Calculated properties

## the gas-phase protolysis Ga(CH3)3 + HCOOH → Ga(HCOO)(CH3)2 + CH4
ωB97X-D3(BJ) results
Ga–C bond distance (reacting bond, first reactant): 1.97 Å
Mayer bond order in reactant 1 of the Ga–C bond involved in the reaction: 1.03
q(Ga) (Hirshfeld, reactant 1): 0.52 e
length of the reacting H–O bond in the second reactant: 0.97 Å
Mayer bond order of the reacting H-O bond in the second reactant: 0.95

## gaseous GaMe(NH2)⁻, singlet, anion of: amido(methyl)gallium
ωB97X-D3(BJ) results
Ga–C interatomic distance: 2.095 Å
Ga–N interatomic distance: 1.932 Å
θ_C-Ga-N: 95 deg

## gaseous GaMe2(OPh)
PBE0-D3(BJ) results
Ga-C bond distance, center to ligand: 1.940 Å
Ga-O bond distance, center to ligand: 1.815 Å
intrinsic atomic orbital (IAO) charge of the central Ga atom: 1.05 e
q_Bader(Ga), central atom: 1.47 e

## gaseous GaMe2(NHMe)⁻, doublet, anion of: dimethyl(methylamido)gallium
ωB97X-D3(BJ) results
remark: the ion is at best metastable
distance between the central Ga atom and a coordinating C atom: 2.027 Å
Ga–N interatomic distance: 1.931 Å
C-Ga-C bond angle: 114 deg
θ_C-Ga-N: 108 deg

## the transition state of the gas-phase protolysis Ga(CH3)3 + H2O2 → Ga(CH3)2(OOH) + CH4, singlet path
ωB97X-D3(BJ) results
length of the Ga-C bond being cleaved: 2.20 Å
Mayer bond index of the breaking Ga···C bond: 0.58
length of the H-O bond being cleaved: 1.22 Å
Mayer bond index of the breaking H···O bond: 0.46
interatomic distance R(Ga-O) of the incipient bond: 2.07 Å
Ga–O Mayer bond order (forming bond): 0.44

## gaseous GaMe(SiMe3)⁻, singlet, anion of: methyl(trimethylsilyl)gallium
ωB97X-D3(BJ) results
distance between the central Ga atom and a coordinating C atom: 2.093 Å
Ga–Si interatomic distance: 2.533 Å
θ_C-Ga-Si: 91 deg

## gaseous GaMe(NH2)⁺, singlet, cation of: amido(methyl)gallium
ωB97X-D3(BJ) results
Ga–C interatomic distance: 1.900 Å
Ga–N interatomic distance: 1.748 Å
θ_C-Ga-N: 180 deg

## the product complex of the gas-phase ligand exchange Ga(C2H5)3 + AlH3 → GaH(C2H5)2 + AlH2(C2H5), singlet
ωB97X-D3(BJ) results
Ga–C separation for the bond that undergoes scission in the reaction: 3.80 Å
gallium-carbon bond order from Mayer analysis for the bond that the reaction breaks: 0.00
Al–H separation for the bond that undergoes scission in the reaction: 1.74 Å
aluminum-hydrogen bond order from Mayer analysis for the bond that the reaction breaks: 0.51
d(Ga–H) for the bond formed by the reaction: 1.77 Å
Ga–H Mayer BO (bond made in the reaction): 0.44

## Ga(C2H5)3 + HI → Ga(C2H5)2I + C2H6 protolysis transition state in the gas phase, on the S = 0 spin surface
ωB97X-D3(BJ) results
length of the Ga-C bond being cleaved: 2.08 Å
Mayer bond index of the breaking Ga···C bond: 0.77
length of the H-I bond being cleaved: 1.75 Å
Mayer bond index of the breaking H···I bond: 0.67
interatomic distance R(Ga-I) of the incipient bond: 2.93 Å
Ga–I Mayer bond order (forming bond): 0.33

## gaseous Ga(dmp), dmp: 3-dimethylaminopropyl
PBE0-D3(BJ) results
Ga-C bond distance, center to ligand: 2.073 Å
Ga-N bond distance, center to ligand: 2.368 Å
intrinsic atomic orbital (IAO) charge of the central Ga atom: 0.17 e
q_Bader(Ga), central atom: 0.47 e

## product complex for the gas-phase ligand-exchange reaction Ga(C2H5)3 + Si2H6 → GaH(C2H5)2 + CH3CH2SiH2SiH3, in the singlet electronic state
ωB97X-D3(BJ) results
Ga–C separation for the bond that undergoes scission in the reaction: 3.76 Å
gallium-carbon bond order from Mayer analysis for the bond that the reaction breaks: 0.00
Si–H separation for the bond that undergoes scission in the reaction: 3.02 Å
silicon-hydrogen bond order from Mayer analysis for the bond that the reaction breaks: 0.00
d(Ga–H) for the bond formed by the reaction: 1.59 Å
Ga–H Mayer BO (bond made in the reaction): 0.92

## gaseous GaEt3(PH3)
PBE0-D3(BJ) results
Ga-C bond distance, center to ligand: 1.988 Å
Ga-P bond distance, center to ligand: 2.643 Å
intrinsic atomic orbital (IAO) charge of the central Ga atom: 0.67 e
q_Bader(Ga), central atom: 1.26 e

## gaseous Ga(CF3)2⁻, singlet, anion of: bis(trifluoromethyl)gallium
ωB97X-D3(BJ) results
distance between the central Ga atom and a coordinating C atom: 2.173 Å
C-Ga-C bond angle: 91 deg

## gaseous GaMe(NHMe), name: methyl(methylamido)gallium
ωB97X-D3(BJ) results
distance between the central Ga atom and a coordinating C atom: 1.995 Å
Ga–N interatomic distance: 1.834 Å
θ_C-Ga-N: 116 deg

## the gas-phase silylation Ga(CH3)3 + SiH4 → Ga(SiH3)(CH3)2 + CH4
ωB97X-D3(BJ) results
Ga–C bond distance (reacting bond, first reactant): 1.97 Å
Mayer bond order in reactant 1 of the Ga–C bond involved in the reaction: 1.03
q(Ga) (Hirshfeld, reactant 1): 0.52 e
length of the reacting H–Si bond in the second reactant: 1.48 Å
Mayer bond order of the reacting H-Si bond in the second reactant: 0.96